{"formula": "cubic ZrO2", "case": "pressurized to 6 GPa", "xc": "r2SCAN", "lowest optical phonon frequency at Γ (imaginary shown as negative) [cm-1]": 267.8, "average ε_∞": 5.300, "n_∞ (orientational average)": 2.302, "refractive index difference n_e − n_o": 0.000, "observed": "ZrO2 (baddeleyite, P21/c) at ambient pressure: size of the birefringence 0.07 (single crystal, at 589 nm); ZrO2 (cubic, Fm-3m) at ambient pressure: electronic permittivity 4.8, refractive index 2.2199 (at 404.656 nm, 298 K, yttria-stabilised cubic zirconia)"}
{"formula": "Al2NCl", "case": "nanosheet, both in-plane lattice constants changed by +1.5%", "xc": "PET-OMAD-S (machine-learned potential)", "E_strain [meV atom⁻¹]": 2.830, "mean normal membrane stress (tension positive) [N/m]": 0.790}
{"formula": "CuInBr4", "sg": "C2/m", "case": "pressurized to 1 GPa", "xc": "PBE+D3(BJ)", "maximum first-shell bond length around indium [angstrom]": 2.743, "volume change [%]": -4.349}
{"formula": "AlTaO4", "sg": "P2/c", "xc": "r2SCAN", "ΔE relative to Pnc2 [meV atom⁻¹]": -31.42}